[r2SCAN+rVV10] Sb2Te2Se in R3m, #160: electric field gradient V_zz at Se = -8.12 ×10²¹ V/m², selenium electric field gradient (EFG) asymmetry parameter = 0.00
[r²SCAN] Y3PdGe2 in Pnma: electric field gradient V_zz at Pd = 18.6 ×10²¹ V/m², palladium electric field gradient (EFG) asymmetry parameter = 0.17, abs(C_Q) for Pd = 296 MHz, maximum palladium nuclear quadrupole resonance (NQR) frequency = 88.5 MHz
[r²SCAN] Nb4GaC2S in P-6m2, #187: electric field gradient V_zz at Ga = -14.0 ×10²¹ V/m², gallium electric field gradient (EFG) asymmetry parameter = 0.00, abs(C_Q) for Ga = 57.8 MHz, maximum gallium nuclear quadrupole resonance (NQR) frequency = 28.9 MHz, electric field gradient V_zz at C = 0.31 ×10²¹ V/m², carbon electric field gradient (EFG) asymmetry parameter = 0.00
[r²SCAN] NaSrScF6 in P-31c, #163: electric field gradient V_zz at F = 2.61 ×10²¹ V/m², fluorine electric field gradient (EFG) asymmetry parameter = 0.62
[r²SCAN] CsErP4O12 in P21/c: electric field gradient V_zz at Cs = -6.44 ×10²¹ V/m², cesium electric field gradient (EFG) asymmetry parameter = 0.39, abs(C_Q) for Cs = 0.534 MHz, maximum cesium nuclear quadrupole resonance (NQR) frequency = 0.113 MHz
[r²SCAN] ZrRuGa in P-62m, #189: electric field gradient V_zz at Zr = 2.36 ×10²¹ V/m², zirconium electric field gradient (EFG) asymmetry parameter = 0.29, abs(C_Q) for Zr = 10.0 MHz, maximum zirconium nuclear quadrupole resonance (NQR) frequency = 2.96 MHz, electric field gradient V_zz at Ga = 4.40 ×10²¹ V/m², gallium electric field gradient (EFG) asymmetry parameter = 0.50
[r²SCAN] W5P4 in I4/m, #87: electric field gradient V_zz at P = 6.00 ×10²¹ V/m², phosphorus electric field gradient (EFG) asymmetry parameter = 0.72
[r²SCAN] KGd(CO3)F2 in Fddd, #70: electric field gradient V_zz at K = -1.93 ×10²¹ V/m², potassium electric field gradient (EFG) asymmetry parameter = 0.50, abs(C_Q) for K = 2.81 MHz, maximum potassium nuclear quadrupole resonance (NQR) frequency = 1.46 MHz, electric field gradient V_zz at Gd = -10.1 ×10²¹ V/m², gadolinium electric field gradient (EFG) asymmetry parameter = 0.95
[r²SCAN] Mo2CuGa5 in Cmmm, #65: electric field gradient V_zz at Cu = 0.81 ×10²¹ V/m², copper electric field gradient (EFG) asymmetry parameter = 0.11, abs(C_Q) for Cu = 4.31 MHz, maximum copper nuclear quadrupole resonance (NQR) frequency = 2.16 MHz
[r²SCAN] Ti7Rh in Immm, #71: electric field gradient V_zz at Rh = -5.94 ×10²¹ V/m², rhodium electric field gradient (EFG) asymmetry parameter = 0.38
[r²SCAN] Ba6RhPdAu in P-31c, #163: electric field gradient V_zz at Pd = -1.54 ×10²¹ V/m², palladium electric field gradient (EFG) asymmetry parameter = 0.00, abs(C_Q) for Pd = 24.5 MHz, maximum palladium nuclear quadrupole resonance (NQR) frequency = 7.36 MHz
[r²SCAN] BaYb2O4 in Pnma, #62: electric field gradient V_zz at Ba = -11.1 ×10²¹ V/m², barium electric field gradient (EFG) asymmetry parameter = 0.62, abs(C_Q) for Ba = 63.4 MHz, maximum barium nuclear quadrupole resonance (NQR) frequency = 33.7 MHz
[r²SCAN] Pd6CuAg2 in C2/m, #12: electric field gradient V_zz at Cu = 0.64 ×10²¹ V/m², copper electric field gradient (EFG) asymmetry parameter = 0.96, abs(C_Q) for Cu = 3.39 MHz, maximum copper nuclear quadrupole resonance (NQR) frequency = 1.94 MHz, electric field gradient V_zz at Ag = -0.85 ×10²¹ V/m², silver electric field gradient (EFG) asymmetry parameter = 0.49
[r²SCAN] V2Ni9Ag in P4/mmm, #123: electric field gradient V_zz at V = 0.26 ×10²¹ V/m², vanadium electric field gradient (EFG) asymmetry parameter = 0.00, abs(C_Q) for V = 0.326 MHz, maximum vanadium nuclear quadrupole resonance (NQR) frequency = 0.070 MHz, electric field gradient V_zz at Ag = 0.29 ×10²¹ V/m², silver electric field gradient (EFG) asymmetry parameter = 0.00
[r²SCAN] ScNiAs in P63mc, #186: electric field gradient V_zz at Sc = 0.57 ×10²¹ V/m², scandium electric field gradient (EFG) asymmetry parameter = 0.00, abs(C_Q) for Sc = 3.04 MHz, maximum scandium nuclear quadrupole resonance (NQR) frequency = 0.652 MHz, electric field gradient V_zz at Ni = -0.99 ×10²¹ V/m², nickel electric field gradient (EFG) asymmetry parameter = 0.00
[r²SCAN] Y2Rh5GaB2 in P4/mbm: electric field gradient V_zz at Y = 9.05 ×10²¹ V/m², yttrium electric field gradient (EFG) asymmetry parameter = 0.65, electric field gradient V_zz at Ga = 6.11 ×10²¹ V/m², gallium electric field gradient (EFG) asymmetry parameter = 0.00, abs(C_Q) for Ga = 25.2 MHz, maximum gallium nuclear quadrupole resonance (NQR) frequency = 12.6 MHz
[r2SCAN+rVV10] K2TeI2Cl4 in I4/m, #87: electric field gradient V_zz at I = 54.8 ×10²¹ V/m², iodine electric field gradient (EFG) asymmetry parameter = 0.00, abs(C_Q) for I = 911 MHz, maximum iodine nuclear quadrupole resonance (NQR) frequency = 273 MHz, electric field gradient V_zz at Cl = 16.6 ×10²¹ V/m², chlorine electric field gradient (EFG) asymmetry parameter = 0.08
[r²SCAN] Ti4Nb2C3Sb3 in C2/c, #15: electric field gradient V_zz at Nb = 3.19 ×10²¹ V/m², niobium electric field gradient (EFG) asymmetry parameter = 0.14, abs(C_Q) for Nb = 24.7 MHz, maximum niobium nuclear quadrupole resonance (NQR) frequency = 4.11 MHz
[r²SCAN] LiMgF3 in R3c, #161: electric field gradient V_zz at Li = 0.071 ×10²¹ V/m², lithium electric field gradient (EFG) asymmetry parameter = 0.00, abs(C_Q) for Li = 0.068 MHz, maximum lithium nuclear quadrupole resonance (NQR) frequency = 0.034 MHz, electric field gradient V_zz at Mg = 0.116 ×10²¹ V/m², magnesium electric field gradient (EFG) asymmetry parameter = 0.00
[r2SCAN+rVV10] Ba2TaAs3 in Cmcm: electric field gradient V_zz at Ba = 6.97 ×10²¹ V/m², barium electric field gradient (EFG) asymmetry parameter = 0.30, abs(C_Q) for Ba = 39.8 MHz, maximum barium nuclear quadrupole resonance (NQR) frequency = 20.2 MHz, electric field gradient V_zz at Ta = -12.8 ×10²¹ V/m², tantalum electric field gradient (EFG) asymmetry parameter = 0.92
[r²SCAN] ZrRhSn in P-62m, #189: electric field gradient V_zz at Zr = -2.95 ×10²¹ V/m², zirconium electric field gradient (EFG) asymmetry parameter = 0.86, abs(C_Q) for Zr = 12.6 MHz, maximum zirconium nuclear quadrupole resonance (NQR) frequency = 3.40 MHz, electric field gradient V_zz at Sn = -4.87 ×10²¹ V/m², tin electric field gradient (EFG) asymmetry parameter = 0.36
[r²SCAN] Rb2CeU3O12 in R-3m: electric field gradient V_zz at U = 13.4 ×10²¹ V/m², uranium electric field gradient (EFG) asymmetry parameter = 0.87
[r²SCAN] Sc6PdGa5 in Cmmm: electric field gradient V_zz at Pd = -1.22 ×10²¹ V/m², palladium electric field gradient (EFG) asymmetry parameter = 0.38, abs(C_Q) for Pd = 19.5 MHz, maximum palladium nuclear quadrupole resonance (NQR) frequency = 5.70 MHz
[r²SCAN] Li2HfN2 in P-3m1, #164: electric field gradient V_zz at Li = 0.017 ×10²¹ V/m², lithium electric field gradient (EFG) asymmetry parameter = 0.00, abs(C_Q) for Li = 0.017 MHz, maximum lithium nuclear quadrupole resonance (NQR) frequency = 0.008 MHz, electric field gradient V_zz at Hf = 5.99 ×10²¹ V/m², hafnium electric field gradient (EFG) asymmetry parameter = 0.00